Simulation summary

Task: estimate the HISS+SOC result for barium hexafluorotitanate (112̄0) [#166] (14.8 Å thin film).
Answer: ionization potential 11.63 eV

Q: What does DFT-PBEsol give for CoPTe (001) [#198] (11.5 Å thin film)?
A: The ionization potential is 4.74 eV.